compound & space group & system & functional & remark & result & experiment \\
\hline
orthorhombic In$_5$Rh$_3$SiTe & Fmm2 & - & PBEsol & - & shear modulus μ 50 GPa; elastic modulus (E) 131 GPa & - \\
lautite (CuAsS) & Pnma & (100) surface & r2SCAN & - & surface energy 0.5 J m⁻² & - \\
monoclinic Cd$_8$Cu$_{16}$GeS$_{24}$Si$_8$Te$_7$ & Cm & (110)-oriented surface & r2SCAN & - & surface energy 0.4 J m⁻² & - \\
SrVN2 & P4/nmm & - & r²SCAN+rVV10 & - & cell volume per atom 14 A^3/atom & - \\
monoclinic CdLi$_2$S$_4$Sn & C2 & - & HSE06 & - & computed band-gap energy 2.9 eV & CdLi2S4Sn (orthorhombic, Pmn21): band gap 3.26 eV \\
monoclinic Ga$_3$N$_4$Sc & Cm & - & r2SCAN & - & shear modulus μ 80 GPa; elastic modulus (E) 208 GPa & - \\
triclinic C$_3$H$_3$N$_3$S$_3$ & P-1 & - & r²SCAN+rVV10 & - & formation energy -0.1 eV atom⁻¹ & - \\
cubic LiMgRhSn & F-43m & (111)-oriented surface & RPBE & - & adsorption energy of atomic hydrogen at the GGA-RPBE level -0.37 eV & - \\
CuCrHfS4 & Imma & (110) surface, slab: large & the study of adsorption in HSE06 (starting from r²SCAN's structures) & - & energy of adsorption of CO from the Heyd–Scuseria–Ernzerhof (HSE06) functional -0.68 eV & - \\
orthorhombic zinc silicon nitride & - & (110)-oriented surface & r2SCAN & - & E$_{vac}$ − E$_{VBM}$ 5.0 eV & - \\
rhombohedral Ni$_{11}$Th$_2$Zn$_6$ & R-3m & - & r2SCAN & - & cell volume per atom 14 A^3/atom & - \\
rhombohedral CuS$_3$ScZn & R3m & - & DD-r²SCANH with spin-orbit coupling & - & computed band-gap energy 2.0 eV & - \\
monoclinic Al$_3$GaN$_4$ & Cm & neutral $\mathrm{V_{Ga}}$ & r²SCAN with the RPA's correction & - & RPA-corrected E$_f$(V_Ga) 8.17 eV & - \\
tetragonal CaInN & P4/nmm & - & r²SCAN+rVV10 & - & shear modulus μ 52 GPa; elastic modulus (E) 128 GPa & - \\
rhombohedral AsCdInS & R3m & - & r²SCAN+rVV10 & - & computed minimum vertical gap between the valence and conduction bands 0.53 eV & - \\
HfTaO3N & P21 & - & r2SCAN & - & bulk modulus K 241 GPa & - \\
trigonal Sc$_{10}$C$_5$Sb$_4$HF & P3m1 & - & r2SCAN & - & density 4.90 g/cc; signed distance to the hull of all other phases (positive above) 17 meV/atom; cohesive energy E$_c$ 5.44 eV atom⁻¹; density of states at the Fermi level 0.25 per eV per atom & - \\
triclinic Nb$_8$O$_{24}$Sn$_3$Sr & P1 & - & HSE06 & - & computed band gap including spin-orbit coupling 2.65 eV & - \\
tetragonal LiORb & P4/nmm & (001)-oriented surface & HSE06, as a correction to r²SCAN & - & HSE06 ionization potential of the most stable surface 1.57 eV; electron affinity χ calculated with HSE06 -0.18 eV & - \\
Sc3V7C8 & I4/m & - & r2SCAN & - & shear modulus μ 151 GPa; elastic modulus (E) 366 GPa & - \\
tetragonal Co$_2$Ge$_2$TiW & I-42d & - & RPBE & - & adsorption energy of atomic nitrogen at the GGA-RPBE level -1.19 eV & - \\
Mg3CrN4 & I-42m & Li on Mg's site & r²SCAN+rVV10, against HSE06's band edges & - & acceptor CTL w.r.t. VBM 0.60 eV; ionisation energy of the defect's deepest level with respect to the closer band edge 0.60 eV; classical carrier capture barrier ΔE$_b$ 1.44 eV & - \\
triclinic MgMo$_3$Te$_4$ & P-1 & - & r2SCAN & - & magnetic moment 0.0 Bohr magnetons per atom & - \\
V2C & P-31m & (10-11) surface & r2SCAN & - & electron work function 3.2 eV & - \\
triclinic Al$_6$Ga$_5$Li$_{11}$Mg$_2$O$_{24}$ & P1 & - & r2SCAN & - & formation energy -2.6 eV atom⁻¹ & - \\
LiPt14TcO16 & P-1 & - & r2SCAN & - & density 12.59 g/cc; signed distance to the hull of all other phases (positive above) 154 meV/atom; cohesive energy E$_c$ 4.68 eV atom⁻¹ & - \\
orthorhombic Cd$_2$SeTe$_2$Zn & Cmc2$_1$ & - & r²SCAN+rVV10 & - & formation energy -0.6 eV atom⁻¹ & - \\
hexagonal Ba$_3$O$_{26}$Si$_4$Ta$_6$ & P-62m & - & BEEF-vdW & - & formation energy -3.0 eV atom⁻¹ & - \\
trigonal Ca$_2$CdHInOS$_4$ & P-3m1 & - & HSEsol & - & magnetic moment 0.0 Bohr magnetons per atom & - \\
orthorhombic Rb$_2$S$_2$Se$_3$ThZn$_2$ & Cmcm & - & r2SCAN & - & magnetic moment 0.0 Bohr magnetons per atom & - \\
LiAlSi2P4 & I-4 & - & r²SCAN+rVV10 & - & cell volume per atom 19 A^3/atom & - \\
Ba3SrGe2 & Pmc21 & (011) surface & r2SCAN & may be polar & surface energy 0.6 J m⁻² & - \\